compound, symmetry, method, result
K3AgF4, I4/mmm, r²SCAN, electron density of states mass 0.61 m_e; effective density of conduction states at 300 K 1.2e+19 per cm³; distance to the next conduction band 4.26 eV; hole mass 4.3 m_e; hole density of states mass 13 m_e; effective density of valence states at 300 K 1.2e+21 per cm³
Mn₅B₃, I4/mcm, r²SCAN, states at the Fermi level per eV per atom of its element (Mn 3d) 0.54; states at the Fermi level per eV per atom of its element (B 2p) 0.079
K₃Ca₂OsO₆, C2/m, r²SCAN, electron density of states mass 13 m_e; effective density of conduction states at 300 K 1.2e+21 per cm³; distance to the next conduction band of its spin 0.00 eV; hole mass 8.4 m_e; hole density of states mass 15 m_e; effective density of valence states at 300 K 1.4e+21 per cm³
Ba₂Zr₂O₅, Imma, r²SCAN, wavelength (dip in reflectance) 600 nm; reflectance (dip in reflectance) 13 %
La6P2Te3S, C2/m, r2SCAN+rVV10, field gradient Vzz (P) 0.33 ×10²¹ V/m²; field gradient's asymmetry (P) 0.44; field gradient Vzz (S) -0.25 ×10²¹ V/m²; field gradient's asymmetry (S) 0.52; quadrupole coupling size (S) 0.418 MHz; highest NQR line (S) 0.218 MHz
La₂MgBi, P4/mmm, r2SCAN+rVV10, magnetic moment 0.00 μB per atom
ZnTiSn(PO4)3, R3c, r2SCAN+U, quadrupole coupling size (Ti) 54.7 MHz; highest NQR line (Ti) 11.7 MHz; field gradient Vzz (Sn) 0.64 ×10²¹ V/m²; field gradient's asymmetry (Sn) 0.00; field gradient Vzz (P) 1.87 ×10²¹ V/m²; field gradient's asymmetry (P) 0.74
Sr₂InSn₃, Cm, r²SCAN, states at the Fermi level per eV per atom of its element (Sr 4d) 0.43; states at the Fermi level per eV per atom of its element (In 5s) 0.092; states at the Fermi level per eV per atom of its element (In 5p) 0.33; states at the Fermi level per eV per atom of its element (Sn 5s) 0.068; states at the Fermi level per eV per atom of its element (Sn 5p) 0.33
Zr₆MoAg, I4/mmm, r²SCAN, reflectance (450 nm) 57 %; reflectance (550 nm) 60 %; reflectance (633 nm) 59 %; reflectance (650 nm) 60 %
CuTaF₆, I4/m, HSE06, theoretical band gap 2.87 eV
Pd₄Au₃Ge, I4/mmm, r²SCAN, colour CIELAB (L*) 81; colour CIELAB (a*) 0.00; colour CIELAB (b*) 5; colour CIELAB (C*) 5
Rh₂PdIn₃, P4/mmm, r²SCAN, plasma frequency 4.94 eV; rms Fermi velocity 6.00 ×10⁵ m/s; resistivity times mean free path 14.0 ×10⁻¹⁶ Ω m²; lowest plasma frequency 4.46 eV; highest plasma frequency 5.79 eV; resistivity times mean free path along best axis 11.4 ×10⁻¹⁶ Ω m²